Within HSE, a neutral Sn vacancy (site 1 of 3) in Sn3Si4C3 (Cm) (30-atom cell) (remark: doubtful: a label or description may not fit the structure that was computed) is found to have a near-Fermi-level density of states (DOS, window half-width ≈ 0.4 eV) of 0.106 states/eV per atom.
The neutral oxygen interstitial in hexagonal ScPd6Sn2 (P-62m) (27-atom cell) was studied in v2-sregTM, where its near-Fermi-level density of states (DOS, window half-width ≈ 0.4 eV) equals 0.346 states/eV per atom.
A neutral missing platinum atom in tetragonal YPt2Zn (P4/mmm) (32-atom cell) was studied in GGA-PBEsol, where its near-Fermi-level density of states (DOS, window half-width ≈ 0.4 eV) equals 0.288 states/eV per atom.
Chlorine substituting for sulfur (4-fold site) in rhombohedral Zr5S8 (R-3m) (1 in 32) was studied in HSE (remark: doubtful: the cells may differ in a second way, such as a distortion that only some of them made, so their differences needn't come from the stated change), where its near-Fermi-level density of states (DOS, window half-width ≈ 0.4 eV) equals 0.192 states/eV per atom.
Within MS0, a neutral Pt vacancy (next to 4 Se and 2 Te) in Pt2Se3Te (Pm) (24-atom cell) (remark: doubtful: the cell, or its vacuum, may be too small for this result) is found to have a near-Fermi-level density of states (DOS, window half-width ≈ 0.4 eV) of 0.326 states/eV per atom.
Within OFR2, a neutral Cu vacancy in Ag5CuSn2 (Fmm2) (32-atom cell) is found to have a near-Fermi-level density of states (DOS, window half-width ≈ 0.4 eV) of 0.294 states/eV per atom.
tetragonal TaNb2Ge2 (P4/mbm) was studied in GGA-PBEsol, where its near-Fermi-level density of states (DOS, window half-width ≈ 0.4 eV) equals 0.550 states/eV per atom.
SrPt3P (C2/m) was studied in BEEF-vdW, where its near-Fermi-level density of states (DOS, window half-width ≈ 0.4 eV) equals 0.401 states/eV per atom.
Within HSE, tantalum substituting for niobium in orthorhombic diniobium carbide (Pbcn) (1 in 16) is found to have a near-Fermi-level density of states (DOS, window half-width ≈ 0.4 eV) of 0.334 states/eV per atom.
Cadmium substituting for zinc in tetragonal ScPt6Zn (P4/mmm) (1 in 4) was studied in HSE, where its near-Fermi-level density of states (DOS, window half-width ≈ 0.4 eV) equals 0.570 states/eV per atom.
tetragonal NbAuAl (I4mm) was studied in r²SCAN, where its near-Fermi-level density of states (DOS, window half-width ≈ 0.4 eV) equals 0.467 states/eV per atom.
Within HSE12, L21 NbRu2Al is found to have a near-Fermi-level density of states (DOS, window half-width ≈ 0.4 eV) of 0.010 states/eV per atom.
TaNb5C3 (R3) was studied in mTASK, where its near-Fermi-level density of states (DOS, window half-width ≈ 0.4 eV) equals 0.312 states/eV per atom.
Within HSEsol, cubic SrAg5 (F-43m) is found to have a near-Fermi-level density of states (DOS, window half-width ≈ 0.4 eV) of 0.351 states/eV per atom.
Within r²SCAN, antimony substituting for chromium in tetragonal CrMnPd6 (P4/mmm) (1 in 4) is found to have a near-Fermi-level density of states (DOS, window half-width ≈ 0.4 eV) of 0.965 states/eV per atom, a spin polarization ratio near the Fermi energy of 17.68 %, a total magnetization of the cell of 29.78 Bohr magnetons and a maximum atom-resolved spin moment of 4.320 Bohr magnetons.
Within r²SCAN, a neutral missing niobium atom in tetragonal NbCuAl (I4mm) (27-atom cell) is found to have a near-Fermi-level density of states (DOS, window half-width ≈ 0.4 eV) of 0.416 states/eV per atom.
Ag2CuSn (Pm) was studied in LDA (remark: doubtful), where its near-Fermi-level density of states (DOS, window half-width ≈ 0.4 eV) equals 0.254 states/eV per atom.
Li substituting for Mg in Mg2Hf2Ti (I4/mmm) (1 in 10) was studied in GGA-PBEsol, where its near-Fermi-level density of states (DOS, window half-width ≈ 0.4 eV) equals 0.776 states/eV per atom.
Within v2-sregTM, a neutral palladium-on-zirconium antisite defect in trigonal Zr3Co2PdAl3 (P31m) (27-atom cell) is found to have a near-Fermi-level density of states (DOS, window half-width ≈ 0.4 eV) of 0.666 states/eV per atom.
A neutral native zirconium interstitial in trigonal Zr2S3 (P-31c) (40-atom cell) was studied in r²SCAN+SOC, where its near-Fermi-level density of states (DOS, window half-width ≈ 0.4 eV) equals 0.513 states/eV per atom.
ZrZn3 (P63/mmc) was studied in EV93, where its near-Fermi-level density of states (DOS, window half-width ≈ 0.4 eV) equals 0.396 states/eV per atom.
Scandium substituting for tantalum in Ta2GaC MAX phase (1 in 16) was studied in GGA-PBEsol, where its near-Fermi-level density of states (DOS, window half-width ≈ 0.4 eV) equals 0.342 states/eV per atom.
A neutral molybdenum-on-palladium antisite defect (5-fold site) in orthorhombic MoPd2Ge3 (Pmc21) (24-atom cell) was studied in r²SCAN+SOC, where its near-Fermi-level density of states (DOS, window half-width ≈ 0.4 eV) equals 0.395 states/eV per atom.
Ti substituting for Hf in HfPtNiZn (F-43m) (25% Ti) was studied in r²SCAN, where its near-Fermi-level density of states (DOS, window half-width ≈ 0.4 eV) equals 0.585 states/eV per atom.